DFT-r2SCAN predicts that an In atom (bonded to 4 O and 1 H; to 5 O without the defect; 1.89 Å from the defect) at interstitial H (charge -1; as H on metal; nearest metals Zn at 1.7 Å, In at 1.9 Å, Zn at 2.7 Å, In at 2.9 Å and Ga at 3.3 Å) in amorphous InGaZnO4 (a-InGaZnO4) (remark: such values missed their lab check, which had only other elements; a learned potential made the glass; usually not the lowest form at this charge; includes a lasting rearrangement of the glass) has a quadrupole coupling C_Q of ¹¹⁵In of 244 MHz and a field-gradient asymmetry η of 0.30.